Simulation summary

According to HSE06, ZnMoF5 (#15) has a calculated least direct gap of 3.92 eV.
According to r²SCAN, RbRhF4 (#140) has a calculated least direct gap of 1.04 eV.
According to HSE06, Na2Sc3Cl8 (#8) has a calculated least direct gap of 1.58 eV.
According to HSE06, AgScSe2 (R3m) has a calculated least direct gap of 2.45 eV, a calculated band gap with spin-orbit coupling of 1.58 eV and a calculated least direct gap with spin-orbit coupling of 2.30 eV.